Calculated properties

dissociative electron attachment to gas-phase OsF$_4$ yielding F⁻ and OsF$_3$ by PBE0-D3(BJ)//ωB97X-D3(BJ) (remark: not checked against measurements; a ground state's spin is unsure) → thermochemical reaction threshold ΔE(0 K) 1.08 eV
dissociative (e,2e) ionization of gas-phase Co(CO)$_3$(NO) to CO⁺ and neutral Co(CO)$_2$(NO) by r2SCAN-D4//ωB97X-D3(BJ) (remark: not checked against measurements) → thermochemical reaction threshold ΔE(0 K) 15.76 eV
e + NbCl$_5$(CO) → CO + NbCl$_5$+ + 2e (dissociative ionization, gas phase) by r2SCAN-D4//ωB97X-D3(BJ) (remark: not checked against measurements) → thermochemical reaction threshold ΔE(0 K) 10.39 eV
the gas-phase dissociative ionization e⁻ + BH(OEt) → BH⁺ + OEt + 2 e⁻ by CCSD(T)//ωB97X-D3(BJ) (remark: not checked against measurements; a structure keeps a stray imaginary mode) → thermochemical reaction threshold ΔE(0 K) 14.77 eV
Br-loss channel forming SbCl$_2$⁻ in DEA to gaseous SbCl$_2$Br by ωB97M-V//ωB97X-D3(BJ) (remark: not checked against measurements; a ground state's spin is unsure) → thermochemical reaction threshold ΔE(0 K) 0.81 eV
gas-phase reaction e + CuBr → Cu⁺ + Br + 2e by CCSD(T)//ωB97X-D3(BJ) (remark: not checked against measurements; includes a large, rough spin-orbit shift) → thermochemical reaction threshold ΔE(0 K) 11.02 eV
gas-phase dissociative ionization e⁻ + SiH2(SMe) → SiH2⁺ + SMe + 2 e⁻ by B2GP-PLYP-D3(BJ)//ωB97X-D3(BJ) (remark: not checked against measurements) → thermochemical reaction threshold ΔE(0 K) 11.66 eV
IrFCl + F⁺ + 2e⁻ channel in the electron ionization of gas-phase IrF$_2$Cl by CCSD(T)//ωB97X-D3(BJ) (remark: not checked against measurements) → thermochemical reaction threshold ΔE(0 K) 20.58 eV
gas-phase dissociative electron attachment e⁻ + AlH2Me → AlHMe + H⁻ by ωB97M-V//ωB97X-D3(BJ) (remark: not checked against measurements) → thermochemical reaction threshold ΔE(0 K) 2.91 eV
gas-phase dissociative electron attachment e⁻ + MoCl(OEt) → Mo(OEt)⁻ + Cl by PBE0-D3(BJ)//ωB97X-D3(BJ) (remark: not checked against measurements) → thermochemical reaction threshold ΔE(0 K) 3.80 eV
the gas-phase ion-pair formation e⁻ + Ru(MeCp) → Ru⁺ + MeCp⁻ + e⁻ by CCSD(T)//ωB97X-D3(BJ) (remark: not checked against measurements; some of this molecule's thresholds have a large triples correction; an atom's spin-orbit lowering may be too small) → thermochemical reaction threshold ΔE(0 K) 8.96 eV
gas-phase ion-pair formation e⁻ + Hf(OMe)4(NHMe2) → Hf(OMe)3(NHMe2)⁺ + OCH3⁻ + e⁻ by ωB97M-V//ωB97X-D3(BJ) (remark: not checked against measurements) → thermochemical reaction threshold ΔE(0 K) 7.61 eV